Computed values

1. reaction AlH2* + CuI* → AlH2I* + Cu* on Cu(111): harmonic transition-state theory on optB88-vdW//rev-vdW-DF2 (remark: the same calculation in rev-vdW-DF2 missed its lab check on barriers; close to its periodic image, so may depend on the cell's size; a lower minimum than the products' lies just after the saddle) log10 of the backward rate constant in s⁻¹ (300 °C, per site at unit coverages) 12.8
2. pristine Mo(110), reaction [C5H14NSi]* + SiH2(NEt2)2 → NEt2* + [C5H14NSi]SiH2(NEt2)* (SiH2(NEt2)2 = bis(diethylamino)silane) at a full inhibitor layer of (dimethylamino)trimethylsilane (bound by SiMe3(NMe2) → SiC5H14N* + ½ H2; 2.0 per nm²), 1.54 nm² cell, gas at 10 Pa: transition-state theory on rev-vdW-DF2//r2SCAN+rVV10 (remark: not checked against measurements; from a constrained structure, not a true saddle; the final products' energy is unknown; with estimated vibrations) log10 of the net rate per site in s⁻¹, ignoring competing reactions (150 °C) -37.2, log10 of the net rate per site in s⁻¹, ignoring competing reactions (250 °C) -30.7, log10 of the net rate per site in s⁻¹, ignoring competing reactions (350 °C) -26.3
3. low-density a-SiO2, one Xe atom, at one cell's bottleneck, in a ring of 9 Si and 9 O atoms, centred 2.69 Å from the nearest atom of the undisturbed glass, closest contact Xe to O 3.06 Å: transition-state theory on r2SCAN+rVV10 (remark: not checked against measurements; the glass is a bond-switching model; the top is approximate, as no saddle converged; uncertain by an order of magnitude or more; a real film may be far more permeable) log10 of the permeability in mol/(m s Pa) (that cell's, dilute gas, 200 °C) -17.4, log10 of the permeability in mol/(m s Pa) (that cell's, dilute gas, 400 °C) -16.4, log10 of the permeability in mol/(m s Pa) (that cell's, dilute gas, 900 °C) -15.4
4. hafnium silicate in I4_1/amd, tetragonal, phosphorus substituting for silicon, charge 0, spin 1/2, about C2 symmetry, nucleus: Hf with 8 O at 2.11 to 2.28 Å, 3.72 Å from the atom with the most spin, mean of 2 alike: PBEsol on HSE06 geometries (remark: this charge is never the stable one; the isotropic part lacks core polarization) isotropic ¹⁷⁷Hf hyperfine coupling a 6.65 MHz, axial ¹⁷⁷Hf hyperfine coupling b (A∥ = a + 2b) 0.47 MHz
5. intermediate (IM) on the aqueous-phase pathway for Si–Ge bond breaking by H3PO4 in the SiH2(GeH3)-GeH3 cluster model of SiGe, 3 further explicit waters, etchant at 1 mol/L, direct path with no adduct; at this point: with the bond broken and a new group on the center: B3LYP-D4/C-PCM Si-Ge distance (bond to the leaving group) 6.355 Å, Si-O distance (new bond) 1.695 Å, angle between the new bond and the bond to the leaving group 52 degrees
6. zinc-blende GeSi in F-43m, Ru on Ge's site, ordered model, neutral: HSE06 (remark: from a small supercell, whose images affect the defect strongly) distance from Ru to Si (the 4 nearest Si) 2.32 Å, stretching force constant between Ru and Si (the 4 nearest Si) 9.9 eV/Å²
7. Hf0.5Zr0.5O2:Pb (9.38 cat%) in the monoclinic P21/c phase with compensating V_O on 4.69% of sites, stress-free, one quasi-random Zr15Hf14Pb3O61 cell: r2SCAN+rVV10 mean Born effective charge of Pb 3.31 e, mean Born effective charge of Hf 5.19 e, mean Born effective charge of Zr 5.29 e, mean Born effective charge of O -2.66 e
8. B-tantalum pentoxide in C2/c, monoclinic, silver in an interstitial position: r²SCAN distance from the Ag atom to its nearest neighbour, O (charge +5) 1.96 Å, distance from the Ag atom to its nearest neighbour, O (charge +4) 1.98 Å, distance from the Ag atom to its nearest neighbour, O (charge +2) 2.05 Å, distance from the Ag atom to its nearest neighbour, O (charge +1) 2.09 Å
9. 4-atom Ta cluster on bare θ-TaN(0001), ending in Ta, lowest form found, unreacted with the surface: PBEsol (remark: the same calculation in r2SCAN+rVV10 missed its lab check) binding energy per atom against isolated adatoms (positive if bound) 0.83 eV, energy to detach one atom as an isolated adatom 1.10 eV, energy per atom relative to the bulk metal 0.75 eV, binding energy per atom against free atoms (positive if bound) 8.18 eV, energy to split into adsorbed clusters of 2 and 2 atoms 1.00 eV
10. SiMeCl3 adsorbed on a free monolayer of MoS2, coverage 0.72 per nm², intact: r2SCAN+rVV10 net Bader charge on the adsorbate 0.00 e, vacuum level shift on adsorption 0.08 eV
11. monoclinic ZrO2 (P21/c) alloyed with La and Ta at 6.25% and 6.25% of the metal sites, respectively, clamped to the polar phase's (001) plane at -2% biaxial strain, in its own lowest orientation, one quasi-random Zr28La2Ta2O64 cell: LDA (remark: not checked against measurements) mean static permittivity (at fixed strain) 19.6, static permittivity normal to the film (at fixed strain, with its long axis along the film's normal and its twofold axis in the film's plane) 16.6, mean optical permittivity 5.38, lowest principal static permittivity (at fixed strain) 16.4, middle principal static permittivity (at fixed strain) 20.6, highest principal static permittivity (at fixed strain) 21.9
12. an O vacancy holding one H in amorphous InGaZnO4 (cooled at 3 K/ps), charge -1, with H bonded to Zn at 1.60 Å, In at 1.96 Å, and 2.30 Å from the nearest O: r²SCAN (remark: a learned potential made the glass; this method's wavenumbers just missed their lab check) highest harmonic wavenumber of H 1552 cm-1, Bader charge of H -0.41 e
13. gaseous CH3CHFCH3, name: 2-fluoropropane: ωB97M-V without VV10//ωB97X-D3(BJ) dipole moment 1.99 D, mean static electronic polarizability 6.13 Å³
14. single O atom inserted into amorphous TaC, in one cell, at the highest saddle of the easiest endless path, with nearby atoms Ta 1.89, Ta 2.03, C 2.30 Å away, without zero-point energy: r²SCAN (remark: not checked against measurements; the glass itself settled at a site, which makes this unsure; a most stable site has a host atom moved to another place, and a lower one may have been missed; for H in metallic glasses such barriers are mostly above the measured ones; a learned potential made the glass) activation energy of diffusion 3.80 eV
15. oxo-transfer reaction CrO2Cl2 + CO → CrOCl2 + CO2 in the gas phase: r2SCAN-D4//ωB97X-D3(BJ) (remark: the same calculation in ωB97M-V missed its lab check on activation energies; spin-contaminated) activation enthalpy at 298 K (from separated reactants, singlet path) 58.3 kJ/mol
16. wurtzite GaN with Ca on 16.7% of the cation sites and Si on 16.7% of the cation sites, stress-free, one quasi-random Ga32Ca8Si8N48 cell, single domain: HSE06 (remark: not checked against measurements; functionals disagree widely) piezoelectric constant e33 0.53 C/m²
17. the aqueous equilibrium [Pd(H2O)4]²⁺ + SO4²⁻ ⇌ [Pd(SO4)(H2O)3] + H2O, ligand, in any protonation state: sulfate: ωB97M-V/SMD//B3LYP-D4 with no outer waters (remark: this method missed its lab check; the method's mean absolute error on like measurements is 8.1 log units) log10 of the binding constant at 25 °C 15.4, standard Gibbs energy of reaction at 25 °C -87.9 kJ/mol
18. a-HfO2 slab with 6.7 surface OH per nm², reaction [C4H9S]* + MoO2Cl2 → Cl* + [C4H9S]MoO2Cl at a full inhibitor layer of butanethiol (bound by BuSH + OH* → C4H9S* + H2O; 3.3 per nm²), 1.19 nm² cell, gas at 10 Pa: transition-state theory on rev-vdW-DF2//r2SCAN+rVV10 (remark: not checked against measurements; from a constrained structure, not a true saddle; in the adsorbed product the ligand only bridges to the surface; one patch of a glass that a learned potential made; the constraint may raise the top; the products lie above the transition state; the separated products may be too high; with estimated vibrations) log10 of the net rate per site in s⁻¹, ignoring competing reactions (250 °C) 3.1, log10 of the net rate per site in s⁻¹, ignoring competing reactions (400 °C) 2.3, log10 of the net rate per site in s⁻¹, ignoring competing reactions (550 °C) 1.7
19. the gas-phase ion-pair formation e⁻ + SnCl2(OMe) → SnCl2⁻ + OCH3⁺ (rearranged) + e⁻: B2GP-PLYP-D3(BJ)//ωB97X-D3(BJ) (remark: not checked against measurements) thermochemical threshold energy at 0 K 6.89 eV
20. w-indium nitride, zinc substituting for indium, charge -1, no free-carrier scattering, averaged over directions: HSE06 (partly with r2SCAN force constants) + T-matrix and Boltzmann transport (remark: the same calculation in r2SCAN missed its lab check on dopants that give free carriers; the defect's scattering is probably a little low) lattice thermal conductivity at 300 K (1e17 defects/cm³) 132 W/(m K), lattice thermal conductivity at 300 K (1e18 defects/cm³) 132 W/(m K), lattice thermal conductivity at 300 K (1e19 defects/cm³) 127 W/(m K), lattice thermal conductivity at 300 K (1e20 defects/cm³) 97.8 W/(m K), lattice thermal conductivity at 300 K (1e21 defects/cm³) 45.9 W/(m K)
21. bare Ru(0001), reaction [C4H9S]* + Hf(NEtMe)4 → NEtMe* + [C4H9S]Hf(NEtMe)3 (Hf(NEtMe)4 = tetrakis(ethylmethylamido)hafnium) at a full inhibitor layer of butanethiol (bound by BuSH → C4H9S* + ½ H2; 5.7 per nm²), less one molecule per cell,, 1.57 nm² cell, gas at 10 Pa: transition-state theory on r2SCAN+rVV10 (remark: not checked against measurements; from a constrained structure, not a true saddle; the final products' energy is unknown; with estimated vibrations) log10 of the net rate per site in s⁻¹, ignoring competing reactions (150 °C) -67.0, log10 of the net rate per site in s⁻¹, ignoring competing reactions (250 °C) -55.5, log10 of the net rate per site in s⁻¹, ignoring competing reactions (350 °C) -47.7
22. a-In-Ga-Zn-O (In:Ga:Zn = 4:1:1) containing an Cl_i defect, charge -1, as a chloride ion, with Cl bonded to Zn at 2.31 Å, Zn at 2.52 Å, In at 2.63 Å: r²SCAN (remark: a learned potential made the glass) highest harmonic wavenumber of the defect's atoms, with the host held 238 cm-1, Bader charge of that Cl -0.64 e
23. gaseous IrS2, name: iridium disulfide: B2GP-PLYP-D3(BJ)//ωB97X-D3(BJ) electronic energy of the quartet relative to the doublet 0.10 eV
24. Ru(EtCp)2 adsorbed on bare anatase TiO2(101), coverage 0.52 per nm², intact: r2SCAN+rVV10 net Bader charge on the adsorbate 0.07 e, vacuum level shift on adsorption -0.42 eV
25. bare Si(100), with buckled dimers (p(2×2)), one impact of a neutral 12 eV He atom, incident along the normal, aimed at a point 0.1 Å from the middle of the widest gap between the top atoms, on a line that passes 2.00 Å from Si 1.4 Å below the top and 0.10 Å from Si 2.7 Å below the top, slab at 0 K, at the moment of the greatest force on the projectile: r2SCAN+rVV10 on r2SCAN geometries (remark: not checked against measurements; one trajectory, not a mean) potential energy (relative to the slab at rest and the projectile far away) 10.63 eV
26. amorphous Al2O3 with 7.2 OH per nm², surface Al atom (bonded to 3 O, and to 2 F of the adsorbate; 0.9 Å below the adsorbate-free surface's top heavy atom) beside reacted XeF2 (split into Xe (with no bond to the surface) and 2 × F (on Al)), coverage 0.90 per nm²: r2SCAN on r2SCAN+rVV10 geometries (remark: one small patch, and a learned potential made the glass; the surface is metastable, as it has a lower form; other products may be lower) Bader charge of Al (ground state) 2.52 e, Bader charge of Al (with the core hole, counting its charge) 2.98 e
27. amorphous In-Ga-Zn oxide (In:Ga:Zn = 1:3:2), Ga atom (bonded to 4 O; 3.41 Å from the defect) at an O vacancy (charge 0; the missing O was bonded to 2 Ga and 1 Zn; nearest metals Ga at 1.5 Å, Ga at 1.8 Å, Zn at 2.7 Å, Ga at 3.4 Å and Zn at 3.5 Å): HSE06 on r2SCAN geometries (remark: such values missed their lab check; a learned potential made the glass) quadrupole coupling C_Q of ⁷¹Ga -12.5 MHz
28. the reaction MoO2Cl2* → MoOCl2* + O* on Mo/N-terminated β-Mo2N(001): harmonic transition-state theory on r2SCAN+rVV10//rev-vdW-DF2 (remark: the same calculation in rev-vdW-DF2 missed its lab check on barriers; it probably has a faster way to split) log10 of the forward rate constant in s⁻¹ (200 °C) -4.6, log10 of the forward rate constant in s⁻¹ (300 °C) -1.4, log10 of the forward rate constant in s⁻¹ (400 °C) 0.8, log10 of the backward rate constant in s⁻¹ (300 °C, per site at unit coverages) 8.3, log10 of the reaction probability per collision from the gas (300 °C) 0.0
29. hydroxylated wurtzite ZnO(0001) with 5.6 bridging OH/nm², reaction O-ZnEt* + O3 → O-Zn(CH2CH2-OOOH)* (oxidant's insertion; following O-H* + ZnEt2 → O-ZnEt* + C2H6; the grafted Zn is bonded to one O and one OH of the surface), 1.08 nm² cell: r2SCAN+rVV10 (remark: the polar slab has an unscreened field) C-O distance at the transition state (a bond that the reaction forms) 3.88 Å, H-O distance at the transition state (a bond that the reaction forms) 1.27 Å, C-H distance at the transition state (a bond that the reaction breaks) 1.30 Å, lower bound on the transition state's imaginary frequency 778 cm-1
30. dissociation of rearranged CH2FO⁺ into HCOF and H⁺ in the gas phase, parent molecule: fluoromethoxy radical: ωB97M-V//ωB97X-D3(BJ) (remark: not checked against measurements) dissociation energy at 0 K 6.72 eV
31. β-Si3N4(10-10) slab with 6.8 HF adsorbed per nm² of its initially bare face, removal of one surface atom as NH3(g), 1.32 nm² cell: rev-vdW-DF2//r2SCAN+rVV10 (remark: not checked against measurements; a rebuilt layer, which a real surface needn't reach; an upper bound) removal energy (at the easiest site found, with any ligands taken from the surface) 0.55 eV
32. yttrium-doped Al0.83Sc0.17N, rocksalt phase, doping level 4.17% of cation sites, stress-free, one quasi-random Al38Sc8Y2N48 cell: HSE06 on r2SCAN+rVV10 geometries (remark: the same calculation in r2SCAN+rVV10 missed its lab check) energy relative to the wurtzite phase 242.9 meV per formula unit